Computed values

gas-phase dissociation MgCl(SMe)⁺ → MgCl + SMe⁺ by ωB97M-V//ωB97X-D3(BJ) (remark: not checked against measurements) => ΔE of dissociation at 0 K 3.62 eV
gas-phase dissociation Fe(CO)4(NCMe)⁺ → Fe(CO)3(NCMe) + CO⁺, NCMe: acetonitrile by ωB97M-V//ωB97X-D3(BJ) (remark: not checked against measurements; the double hybrid and the other functionals disagree; far from the other functionals) => ΔE of dissociation at 0 K 9.01 eV
SiCl3(NH2)⁺ → NH2⁺ + SiCl3 (gas phase) by ωB97M-V//ωB97X-D3(BJ) (remark: not checked against measurements) => ΔE of dissociation at 0 K 5.81 eV
gas-phase dissociation Bi(NMe2)3⁺ → Bi(NMe2)2⁺ + NMe2 by ωB97M-V//ωB97X-D3(BJ) (remark: not checked against measurements) => ΔE of dissociation at 0 K 1.25 eV
gas-phase dissociation Se(iPr)Cl⁻ → Se(iPr) + Cl⁻ by ωB97M-V//ωB97X-D3(BJ) (remark: not checked against measurements) => ΔE of dissociation at 0 K 0.58 eV
the gas-phase dissociation RhMe(CO)2⁺ → RhMe(CO)⁺ + CO by ωB97M-V//ωB97X-D3(BJ) (remark: not checked against measurements) => ΔE of dissociation at 0 K 1.36 eV
TaOI⁺ formation from gaseous TaOI2⁺ by neutral loss of I by ωB97M-V//ωB97X-D3(BJ) (remark: not checked against measurements) => ΔE of dissociation at 0 K 3.13 eV
the gas-phase dissociation TiCl4(CO)⁻ → TiCl3(CO) + Cl⁻ by ωB97M-V//ωB97X-D3(BJ) (remark: not checked against measurements) => ΔE of dissociation at 0 K 2.75 eV
the gas-phase dissociation ZnCl2(OH2)⁺ → ZnCl2 + H2O⁺ by ωB97M-V//ωB97X-D3(BJ) (remark: not checked against measurements) => ΔE of dissociation at 0 K 2.62 eV
the gas-phase dissociation CH2ClI⁺ → CH2I + Cl⁺ by ωB97M-V//ωB97X-D3(BJ) (remark: not checked against measurements) => ΔE of dissociation at 0 K 6.71 eV
gas-phase reaction SnFBr2⁻ → SnFBr⁻ + Br by ωB97M-V//ωB97X-D3(BJ) (remark: not checked against measurements) => ΔE of dissociation at 0 K 3.83 eV
the gas-phase dissociation (SiMe2OMe)2O⁻ (in loosely held pieces) → (CH3)2SiOSi(CH3)2OCH3⁻ + OCH3, parent molecule: 1,3-dimethoxytetramethyldisiloxane by ωB97M-V//ωB97X-D3(BJ) (remark: not checked against measurements; the ion is at best metastable) => ΔE of dissociation at 0 K 3.63 eV
gas-phase dissociation GaMe(SH)⁺ → GaMe⁺ + SH by ωB97M-V//ωB97X-D3(BJ) (remark: not checked against measurements) => ΔE of dissociation at 0 K 3.21 eV
gas-phase dissociation NbEtF4⁻ → NbF4⁻ + C2H5 by ωB97M-V//ωB97X-D3(BJ) (remark: not checked against measurements) => ΔE of dissociation at 0 K 2.22 eV
ZnClBr⁻(g) → ZnCl(g) + Br⁻(g) by ωB97M-V//ωB97X-D3(BJ) (remark: not checked against measurements) => ΔE of dissociation at 0 K 1.73 eV
gas-phase dissociation SbH2Ph⁺ → SbHPh⁺ + H by ωB97M-V//ωB97X-D3(BJ) (remark: not checked against measurements) => ΔE of dissociation at 0 K 1.80 eV
gas-phase dissociation AcOtBu⁺ → CH3C(O)OC(CH3)2 + CH3⁺, parent molecule: tert-butyl acetate by ωB97M-V//ωB97X-D3(BJ) (remark: not checked against measurements) => ΔE of dissociation at 0 K 3.97 eV
the gas-phase dissociation Bi(NMe2)3⁺ → Bi(NMe2)2 + NMe2⁺ by ωB97M-V//ωB97X-D3(BJ) (remark: not checked against measurements; a ground state's spin is unsure; the ion is taken intact, though it has a lower isomer) => ΔE of dissociation at 0 K 3.86 eV
gas-phase dissociation HfMe(NMe2)2⁻ → Hf(NMe2)2⁻ + CH3 by ωB97M-V//ωB97X-D3(BJ) (remark: not checked against measurements) => ΔE of dissociation at 0 K 3.17 eV
gas-phase cleavage of the Re⁺–Cl bond in ReCl⁺ to give Re⁺ and Cl by ωB97M-V//ωB97X-D3(BJ) (remark: not checked against measurements; unsure, as CCSD(T) disagrees; includes a large, rough spin-orbit shift) => ΔE of dissociation at 0 K 3.21 eV
gas-phase reaction MoSF4⁻ → MoSF3⁻ + F by ωB97M-V//ωB97X-D3(BJ) (remark: not checked against measurements) => ΔE of dissociation at 0 K 4.93 eV
the gas-phase dissociation SiH2(NCMe)⁻ (in loosely held pieces) → SiH(NCMe)⁻ + H, NCMe: acetonitrile by ωB97M-V//ωB97X-D3(BJ) (remark: not checked against measurements) => ΔE of dissociation at 0 K 2.62 eV
the gas-phase dissociation CHF2CN⁻ (much stretched) → CHF2 + CN⁻, parent molecule: difluoroacetonitrile by ωB97M-V//ωB97X-D3(BJ) (remark: not checked against measurements; the ion is at best metastable; a dipole-bound anion wouldn't show in this basis) => ΔE of dissociation at 0 K 0.70 eV
gas-phase reaction WF3(OH)⁻ → WF3 + OH⁻ by ωB97M-V//ωB97X-D3(BJ) (remark: not checked against measurements; a ground state's spin is unsure) => ΔE of dissociation at 0 K 4.47 eV